Simulation summary

Si(100)-(2×1), with one Cl on each dimer atom, etch step (*Si)SiCl3 → *SiCl + SiCl2(g) (SiCl2 leaving; once the site has reacted with 2 Cl2; Ge in place of one of the site's Si neighbours), 1.18 nm² cell | ωB97M-V//r2SCAN+rVV10 (remark: r2SCAN+rVV10 missed its lab check on barriers; includes the strain of a crowded layer) | E$_{a}$ 0.96 eV | reverse activation energy from the adsorbed products 0.26 eV | effective activation energy E$_{a}$,eff (largest uphill climb from any state to a later one, desorption included) 0.96 eV
methylated amorphous SiO$_{2}$ with 2.8 Si-CH$_{3}$/nm² and 1.4 OH/nm² (model of SiOCH), reaction O-H* + SiMe3Cl → O-SiMe3* + HCl (SiMe3Cl = chlorotrimethylsilane), 1.45 nm² surface unit cell | ωB97M-V//r2SCAN+rVV10 (remark: r2SCAN+rVV10 missed its lab check on barriers; one patch of a glass that a learned potential made; the slab may have a lower form) | E$_{a}$ from the adsorbed state 1.41 eV | ΔE$_{TS}$ (vs. separated reactants) 0.77 eV
a-Si$_{3}$N$_{4}$ with 4.3 NH$_{2}$/nm² and 4.3 NH/nm², reaction NH2* + aniline → NHPh* + NH3, 1.16 nm² surface unit cell | r2SCAN+rVV10 (remark: this method missed its lab check on barriers; its edge-sharing tetrahedra may be unusually reactive; one patch of a glass that a learned potential made; the adsorbed and transition states count from slightly different forms of the surface; the slab has a lower form) | E$_{a}$ from the adsorbed state 1.85 eV
bare Si$_{0.5}$Ge$_{0.5}$(100) in the p(2×2) buckled-dimer reconstruction, reaction PH3 → PH2* + H*, 1.22 nm² surface unit cell | r2SCAN+rVV10 (remark: this method missed its lab check on barriers; a lower path may exist; one random arrangement of the alloy) | E$_{a}$ from the adsorbed state 0.51 eV | ΔE$_{TS}$ (vs. separated reactants) -0.76 eV
borophosphosilicate glass (Si$_{28}$B$_{6}$P$_{4}$O$_{75}$, B:P:Si = 3:2:14), reaction P=O + NH3 → P(NH2)-OH of one molecule with one P=O bond, for a typical P=O bond of 1.45 Å, d(P–O) = 1.45, 1.57, 1.57, 1.60 Å at the attacked P, doubly bonded O coordinated to 1 P | r2SCAN on r2SCAN+rVV10 geometries (remark: barely checked against measurements; the glass is a bond-switching model; other bonds change too; probably about 0.2 eV too low, to judge by coupled cluster on molecules; includes the molecule's move from another atom, where it may react more easily) | barrier height from the molecule's lowest-energy configuration adjacent to the bond 1.17 eV